First-principles data

According to HSE06 on r²SCAN geometries, the Frank partial of vacancy type in BAs [F-43m] (Burgers vector 1/3⟨111⟩, line along ⟨110⟩, fault plane (111), core structure: 5/7 ring, with every atom fourfold, dipole array with cores 14 Å apart) (remark: this method missed its lab check; the cell has little or no gap, so it may not be converged; an electronic state is unsure) has a HOMO position above bulk E<sub>v</sub>, both cores considered, bulk bandgap 1.84 eV of 0.25 eV and a lowest unoccupied state above the bulk valence band maximum, over both dislocation cores, for a bulk band gap of 1.84 eV of 0.57 eV.